Calculated properties

Within DFT-r2SCAN, MgTl2CrF7 (Ima2) is found to have a theoretical gap between occupied and unoccupied bands at the sampled k-points (may overestimate the band gap, reported as 0 below 0.1 eV) of 2.68 eV.